Formula	Case	Functional	Remark	Shortest Ir–Ir bond length [Å]	Maximum Ir–Ir bond length [Å]	Substrate–adsorbate bond distance d(Ir–Si) [Å]
adsorbate-free Ir (111) facet	surface Ir atom (bonded to 9 Ir, and to Si of the adsorbate; 0.1 Å above the adsorbate-free surface's top heavy atom) beside intact adsorbed SiH3, surface coverage 0.98 nm⁻²	r2SCAN+rVV10	at best metastable, as a reacted form is lower	2.72	2.74	2.38